According to MACE-MPA-0 (machine-learned potential), the (110) face of Ti-Co-Be compound TiCo2Be (space group Fm-3m) (3.9 Å slab) has a specific surface energy of 2.14 J m⁻².
At the LDA (VWN) level, the (110) face of Hf2CN (space group P4/mmm) (9.1 Å slab) (remark: doubtful: it includes the strain energy of another functional's geometry) shows a specific surface energy of 1.92 J m⁻².
At the GGA-PBE level, the (110) face of bcc columbium (11.7 Å slab) shows a specific surface energy of 2.08 J m⁻². In the lab, Nb (Im-3m) shows a mean surface energy of 2.1 J/m² (high temperature, near melting point).
According to GGA-PBEsol, the (001) face of Cd3SSe2 (space group Immm) (17.7 Å slab) has a specific surface energy of 0.55 J m⁻².